SnZnTi4N2 (P-6m2), 119Sn Mössbauer resonance by r2SCAN meta-GGA → chemical isomer shift of tin relative to SnO2 or CaSnO3 1.98 mm/s, Sn quadrupole splitting 2.21 mm/s, Vzz at the Sn nucleus -26.6 ×10²¹ V/m², quadrupole asymmetry parameter for tin 0.00
SrZnSn(PO4)2 (P-1), 119Sn Mössbauer spectrum by r2SCAN meta-GGA → chemical isomer shift of tin relative to SnO2 or CaSnO3 3.08 mm/s, Sn quadrupole splitting 2.07 mm/s, Vzz at the Sn nucleus -24.9 ×10²¹ V/m², quadrupole asymmetry parameter for tin 0.15